Calculated properties

V2GeC (space group No. 194) by PBE -> isotropic shear modulus 103 GPa, isotropic Young's modulus 259 GPa, isotropic Poisson's ratio 0.263, elastic constant C11 295 GPa, elastic constant C12 119 GPa, elastic constant C13 132 GPa